Computed values

## Pb2Sn2SeTe3 (Cmmm, No. 65), at 2 GPa
HSE06 hybrid DFT results
theoretical band gap: 0.0 eV